B2GP-PLYP-D3(BJ)//ωB97X-D3(BJ) run on gas-phase ion-pair formation e⁻ + GaPhCl2 → GaPhCl⁺ + Cl⁻ + e⁻ (remark: not checked against measurements) finished: minimum energy thermochemically required for the reaction at 0 K = 7.63 eV